Simulation summary

Calculations on In3GaP4 in #215 with Boltzmann equation in the hybrid HSE06 yield a share of the lattice thermal conductivity that is tunnelling between modes at 300 K by the Boltzmann equation in HSE06 of 0.32 %, a ratio of the best direction's lattice thermal conductivity to the worst's at 300 K by the Boltzmann equation in HSE06 of 1.00, a lattice thermal conductivity in HSE06 at 300 K in the worst direction of 54.6 W/(m K), a mean width of the phonons, as a share of their frequency, at 300 K by the Boltzmann equation in HSE06 of 0.26 % and a mean lattice thermal conductivity at 300 K by the Boltzmann equation in HSE06 of 54.57 W/(m K).

With r²SCAN, we obtain for HfTi4Bi4 in #87 a formation energy of -0.3 eV/atom.

With r²SCAN, we obtain for Ti7Sn3O20 in #65 a magnetic moment of 0.0 μB/atom.

With r²SCAN+rVV10, we obtain for SrRhBi in #62 a volume of 25 Å³/atom.